atomic Ru adsorbed on Ru(0001) precovered with 1.9 C6H6 per nm², 1.59 nm² of surface per periodic cell by rev-vdW-DF2 => shortest bond from adsorbate Ru to surface Ru 2.38 Å